## Al2In5N7 (space group R-3m)
GGA-PBE results
mean atomic volume: 11.7 A^3/atom

## LuMg8Rb2Sb8Y (space group C2/m), -2% biaxial strain in the (001) plane
r2SCAN0 results
theoretical E_gap: 1.50 eV

## MgO6Zn5 (space group P3m1), +1.6% biaxial strain in the (10-10) plane
GLLB-SC results
electron effective mass m*: 0.27 mₑ

## AgW (space group Cmmm)
vdW-DF2 results
theoretical E_gap: 0.00 eV